Computed values

transition-state theory on rev-vdW-DF2//r2SCAN+rVV10 predicts that the reaction O-H* + Mo(cht)(CO)3 → O-Mo(CO)3(cht·H)* (Mo(cht)(CO)3 = tricarbonyl(cycloheptatriene)molybdenum) on methyl-terminated amorphous SiO2 with residual OH (2.8 Si-CH3 and 1.4 OH per nm²), a model of SiOCH (1.45 nm² cell, gas at 10 Pa) (remark: this method missed its lab check on sticking probabilities; a lower path may exist; a structure isn't fully relaxed; one patch of a glass that a learned potential made; the slab may have a lower form) has a Arrhenius activation energy of the reaction from the adsorbed state (250 °C) of 0.76 eV, a log10 of the rate constant of the reaction from the adsorbed state in s⁻¹ (250 °C) of 4.6, a log10 of the reverse rate constant in s⁻¹ (250 °C) of 7.5 and a log10 of the forward rate per site in s⁻¹, ignoring the reverse reaction (250 °C) of -3.9.
transition-state theory on rev-vdW-DF2//r2SCAN+rVV10 predicts that the reaction N-H* + Ru(EtCp)2 → N-Ru(EtCp)* + EtCpH (Ru(EtCp)2 = bis(ethylcyclopentadienyl)ruthenium) at a full inhibitor layer of 1,2,4-triazole (bound by triazole + NH2* → C2H2N3* + NH3; 3.4 per nm²), less one molecule per cell, on a-Si3N4 with 4.3 NH2/nm² and 4.3 NH/nm² (1.16 nm² cell, gas at 10 Pa) (remark: not checked against measurements; its edge-sharing tetrahedra may be unusually reactive; one patch of a glass that a learned potential made; the slab has a lower form; with estimated vibrations) has a Arrhenius activation energy of the reaction from the adsorbed state (250 °C) of 2.94 eV, a log10 of the rate constant of the reaction from the adsorbed state in s⁻¹ (250 °C) of -15.4, a log10 of the reverse rate constant in s⁻¹ (250 °C) of 5.2, a Arrhenius activation energy of desorption of the gaseous product (250 °C) of 0.66 eV, a log10 of the rate constant of desorption of the gaseous product in s⁻¹ (250 °C) of 12.0 and a log10 of the reaction probability per collision (250 °C) of -25.5.